Computed values

Task: estimate the AM05 result for AlGa2Sc3N6 in Cm, monoclinic.
Answer: directional harmonic mean hole mass ⟨1/m_h*⟩⁻¹ 0.810 m0

Task: estimate the DFT-PBE result for Ni2AsSb in P-6m2, hexagonal (remark: doubtful: it includes the strain energy of another functional's geometry).
Answer: formation energy from the elements -0.24 eV per atom